DFT results

an independent-particle absorption spectrum (r2SCAN+rVV10, shifted to HSE06's gap) run on GeAsH (P3m1) finished: calculated optical absorption edge minus bandgap = 0.28 eV, birefringence at 589 nm = 0.769, n at 589 nm = 3.00
an independent-particle absorption spectrum (r2SCAN, shifted to HSE06's gap) run on Cu4Ge2HI4Br (P-3m1) finished: calculated optical absorption edge minus bandgap = 0.00 eV, birefringence at 589 nm = 0.036, n at 589 nm = 2.57
an independent-particle absorption spectrum (r2SCAN, shifted to HSE06's gap) run on Rb2HfO3 (P21), gap: HSE06, wavelength: 470, thickness: 500 finished: calculated optical absorption edge minus bandgap = 0.70 eV, n at 470 nm = 1.72, birefringence at 470 nm = 0.032
an independent-particle absorption spectrum (r2SCAN, shifted to G0W0's gap) run on Hf3O3N2 (R-3m) finished: calculated optical absorption edge minus bandgap = 0.31 eV, birefringence at 589 nm = 0.072, n at 589 nm = 2.48
an independent-particle absorption spectrum (r2SCAN, shifted to HSE06+D3's gap) run on Bi2SrNa4 (R-3m) finished: calculated optical absorption edge minus bandgap = 0.20 eV
r2SCAN+U run on CuDyO3 (Pnma) (remark: 4f levels left out) finished: calculated optical absorption edge minus bandgap = 0.14 eV, birefringence at 589 nm = 0.256, n at 589 nm = 2.20
an independent-particle absorption spectrum (r2SCAN, shifted to HSE06's gap) run on In2CuSe3Cl (Cm) finished: calculated optical absorption edge minus bandgap = 0.04 eV, birefringence at 589 nm = 0.076, n at 589 nm = 2.73
an independent-particle absorption spectrum (r2SCAN+U, shifted to G0W0's gap) run on bismuth chromite (BiCrO3) (R3c), gap: G0W0, wavelength: 193, thickness: 500 finished: calculated optical absorption edge minus bandgap = 0.16 eV, n at 193 nm = 2.20, birefringence at 193 nm = 0.223
an independent-particle absorption spectrum (r2SCAN, shifted to G0W0's gap) run on Mg5Ca3LiP5S (P3m1), gap: G0W0, wavelength: 589, thickness: 500 finished: calculated optical absorption edge minus bandgap = 2.11 eV, n at 589 nm = 2.57, birefringence at 589 nm = 0.034
an independent-particle absorption spectrum (r2SCAN+D4, shifted to HSE06's gap) run on GaGeSe (R-3m) finished: calculated optical absorption edge minus bandgap = 0.14 eV, birefringence at 589 nm = 0.014, n at 589 nm = 3.35
an independent-particle absorption spectrum (r2SCAN, shifted to HSE06's gap) run on Cu2GeSiHI3 (P3m1) finished: calculated optical absorption edge minus bandgap = 0.03 eV, birefringence at 589 nm = 0.027, n at 589 nm = 2.71
an independent-particle absorption spectrum (r2SCAN, shifted to HSE06+D3's gap) run on Ga5AsTe4 (R3m) finished: calculated optical absorption edge minus bandgap = 0.95 eV
r2SCAN+U run on OsFeCa2O6 (Cm), gap: own, wavelength: 589, thickness: 50 finished: calculated optical absorption edge minus bandgap = 0.08 eV, calculated Kane energy at the minimum direct band gap = 0.09 eV, n at 589 nm = 2.20, birefringence at 589 nm = 0.226
an independent-particle absorption spectrum (r2SCAN, shifted to HSE06's gap) run on titania (TiO2) (Pbcn), gap: HSE06, wavelength: 405, thickness: 500 finished: calculated optical absorption edge minus bandgap = 0.18 eV, n at 405 nm = 2.70, birefringence at 405 nm = 0.124; vs expt.: TiO2 (phase not stated): refractive index 2.7; TiO2 (rutile, P42/mnm): size of the birefringence 0.287 (at 589 nm)
an independent-particle absorption spectrum (r2SCAN+D4, shifted to HSE06's gap) run on Ge4Se3S (P-1) finished: calculated optical absorption edge minus bandgap = 0.52 eV, birefringence at 589 nm = 0.296, n at 589 nm = 4.30
r2SCAN run on Mg13LuCaLiSe15S (R3m), gap: own, wavelength: 850, thickness: 500 finished: calculated optical absorption edge minus bandgap = 3.07 eV, calculated Kane energy at the minimum direct band gap = 0.00 eV, n at 850 nm = 2.49, birefringence at 850 nm = 0.017